1. LaY4Al2 (R-3m): HSE06 hybrid DFT density of states within about 0.2 eV of the Fermi level 0.650 states/eV per atom
2. trigonal HfZrN (P3m1): r2SCAN+SOC density of states within about 0.2 eV of the Fermi level 0.795 states/eV per atom, mean Fermi velocity 2.963 10⁵ m/s
3. tetragonal RuIr4Co3 (P4/mmm): DFT (PBEsol) density of states within about 0.2 eV of the Fermi level 1.180 states/eV per atom, spin polarisation near the Fermi level -4.20 %, shear modulus (Hill average) 200.4 GPa, Young's modulus (Hill average) 496.9 GPa, elastic constant C11 616.8 GPa, elastic constant C12 123.8 GPa
4. Hf4CuGa (P4/mcc), (101) surface, 4.0 Å film: DFT (PBEsol) density of states within about 0.2 eV of the Fermi level 1.133 states/eV per atom
5. orthorhombic InAu3Sn (Pmmn): BLYP density of states within about 0.2 eV of the Fermi level 0.404 states/eV per atom
6. tetragonal Y4ScCu5(110) surface (P4/mmm), film 4.8 angstroms in thickness: DFT-LDA (remark: doubtful) density of states within about 0.2 eV of the Fermi level 1.084 states/eV per atom
7. tetragonal YAg8(101) surface (I4/mmm), film 7.6 angstroms in thickness: rev-vdW-DF2 (remark: doubtful) density of states within about 0.2 eV of the Fermi level 0.517 states/eV per atom
8. cubic MgScRhPd(110) surface (F-43m), film 11.2 angstroms in thickness: r2SCAN+SOC density of states within about 0.2 eV of the Fermi level 0.466 states/eV per atom
9. HfZrTa2Si2, (100) film, about 8 Å thick: DFT (PBEsol) density of states within about 0.2 eV of the Fermi level 1.010 states/eV per atom
10. orthorhombic Ti2Sn(001) surface (Pnma), film 4.3 angstroms in thickness: DFT (PBEsol) density of states within about 0.2 eV of the Fermi level 1.383 states/eV per atom
11. tetragonal Hf2Nb2Zn (I4/mmm): DFT-LDA density of states within about 0.2 eV of the Fermi level 1.017 states/eV per atom
12. Mg3Zn2Sn (P4/mmm), (110) surface, 9.4 Å film: r2SCAN meta-GGA density of states within about 0.2 eV of the Fermi level 0.332 states/eV per atom
13. tetragonal BaMgZnGa2(100) surface (I-4m2), film 4.5 angstroms in thickness: DFT-LDA density of states within about 0.2 eV of the Fermi level 0.521 states/eV per atom
14. tetragonal Y3ScAl4(110) surface (P4/mmm), film 9.9 angstroms in thickness: DFT (PBEsol) density of states within about 0.2 eV of the Fermi level 0.603 states/eV per atom
15. ZrTiSn (P4/nmm): HSE06 hybrid DFT density of states within about 0.2 eV of the Fermi level 0.694 states/eV per atom
16. tetragonal chromium phosphide (I41md): r2SCAN-L density of states within about 0.2 eV of the Fermi level 0.939 states/eV per atom, mean Fermi velocity 2.309 10⁵ m/s
17. trigonal RhNi2Te6 (P-31m): DFT (PBEsol) density of states within about 0.2 eV of the Fermi level 0.425 states/eV per atom
18. rhombohedral UPt(11-20) surface (R-3m), film 7.1 angstroms in thickness: PBEsol+SOC density of states within about 0.2 eV of the Fermi level 2.497 states/eV per atom, largest spin moment on one atom 1.597 μB, largest orbital moment on one atom, in size 1.284 μB
19. ScNbB3 (Cmcm), (001) surface, 7.8 Å film: r2SCAN+D3(BJ) density of states within about 0.2 eV of the Fermi level 0.434 states/eV per atom
20. hexagonal ScAl2(11-20) surface (P6/mmm), film 6.7 angstroms in thickness: DFT-LDA density of states within about 0.2 eV of the Fermi level 0.711 states/eV per atom
21. tetragonal MnFe3Ni2(110) surface (P4mm), film 8.0 angstroms in thickness: HSE12s density of states within about 0.2 eV of the Fermi level 0.226 states/eV per atom, spin polarisation near the Fermi level 2.16 %, largest spin moment on one atom 4.228 μB
22. tetragonal Mg2TiAu3(101) surface (P4/mmm), film 9.1 angstroms in thickness: r2SCAN meta-GGA density of states within about 0.2 eV of the Fermi level 0.510 states/eV per atom, largest spin moment on one atom 1.003 μB
23. tetragonal Hf5Fe4Cu (P4/mmm): r2SCAN meta-GGA density of states within about 0.2 eV of the Fermi level 0.347 states/eV per atom
24. orthorhombic plutonium(010) surface (Fddd), film 4.1 angstroms in thickness: HSE06 hybrid DFT density of states within about 0.2 eV of the Fermi level 1.207 states/eV per atom
25. Pt5Al (C2/m), (100) surface, 17.2 Å film: HSE06 hybrid DFT density of states within about 0.2 eV of the Fermi level 0.559 states/eV per atom
26. tetragonal Ta3Ge2(100) surface (P4/mbm), film 3.4 angstroms in thickness: HSE06 hybrid DFT density of states within about 0.2 eV of the Fermi level 0.650 states/eV per atom
27. orthorhombic FeCo6Ni2(010) surface (Immm), film 11.0 angstroms in thickness: DFT (PBEsol) density of states within about 0.2 eV of the Fermi level 1.119 states/eV per atom, spin polarisation near the Fermi level -66.20 %, largest spin moment on one atom 2.491 μB
28. rhombohedral RhCo4 (R-3m): optB88-vdW density of states within about 0.2 eV of the Fermi level 1.335 states/eV per atom, spin polarisation near the Fermi level -42.84 %, largest spin moment on one atom 1.700 μB
29. tetragonal Fe2Al(100) surface (I4/mmm), film 7.2 angstroms in thickness: r2SCAN meta-GGA density of states within about 0.2 eV of the Fermi level 0.456 states/eV per atom, spin polarisation near the Fermi level -22.63 %, largest spin moment on one atom 2.958 μB
30. trigonal PdNi2 (P-3m1): DFT (PBEsol) density of states within about 0.2 eV of the Fermi level 1.616 states/eV per atom, spin polarisation near the Fermi level -70.19 %, largest spin moment on one atom 0.753 μB
31. HfAgZn, (11-20) film, about 9 Å thick, with Mg for the outermost Ag: BEEF-vdW density of states within about 0.2 eV of the Fermi level 0.700 states/eV per atom
32. Ca2LaIr (Pnma), (100) surface, 7.5 Å film: r2SCAN meta-GGA density of states within about 0.2 eV of the Fermi level 0.949 states/eV per atom